Calculated properties

r2SCAN meta-GGA gives Ge1 La5 Si2 in I4/mcm a Fermi-level density of states of 0.64 per eV per atom.

r2SCAN meta-GGA predicts that HfTiInC in P63mc (remark: metallic, and in good metals electrons carry most of the heat) has a bulk-to-shear modulus ratio of 1.34, a vl of 5.51 km s⁻¹, a transverse acoustic velocity of 3.37 km s⁻¹, a mean sound speed of 3.72 km s⁻¹, a Debye characteristic temperature of 437 K and a minimum lattice thermal conductivity of 1.1 W/mK.

r2SCAN meta-GGA gives Rh6 Ta1 W1 in P4/mmm a B0 of 300 GPa.

r2SCAN meta-GGA predicts that Cs1 Cu1 K2 O2 in I4/mmm has a me* (∥ ab) of 0.61 m_e and a me* along c of 21 m_e.

r2SCAN meta-GGA gives Cu1 Ir1 Mn1 S4 in Imma a magnitude of CQ(Mn) of 5.34 MHz and a highest-frequency Mn NQR line of 1.60 MHz.

r2SCAN+rVV10 predicts that Br8 Hg2 Rb1 Ru1 in P-1 has a first-neighbor distance r(Ru–Br) of 2.49 angstrom, a first-neighbor distance r(Hg–Br) of 2.54 angstrom and a first-neighbor distance r(Rb–Br) of 3.48 angstrom.

r2SCAN meta-GGA predicts that Au1 I4 K1 O12 in C2 has a single-crystal elastic constant C46 of -1.8 GPa.

r2SCAN meta-GGA predicts that Ca1 Ir2 Ti1 Zr1 in I-4m2 has a mean Bader effective charge QB of Ca of 1.41 e, a mean Bader effective charge QB of Zr of 1.48 e, a mean Bader effective charge QB of Ti of 1.35 e and a mean Bader effective charge QB of Ir of -2.12 e.

r2SCAN meta-GGA gives Ir1 Mn3 Nb2 in C2/m a volume of 15 Å3/atom.

r2SCAN meta-GGA gives Zr3Ti2Ir3 in P63/mcm a density of states at the Fermi energy including spin-orbit interaction of 0.83 per eV per atom and an E_coh (SOC) of 6.53 eV per atom.

r2SCAN meta-GGA gives B2 Cr3 in P4/mbm a single-crystal elastic constant C11 of 533 GPa, a single-crystal elastic constant C12 of 90.7 GPa, a single-crystal elastic constant C13 of 125 GPa, a single-crystal elastic constant C33 of 518 GPa, a single-crystal elastic constant C44 of 234 GPa and a single-crystal elastic constant C66 of 206 GPa.

r2SCAN+U gives Ca1 Mg30 Ni1 O32 in P4/mmm a formation energy per atom of -3.0 eV per atom.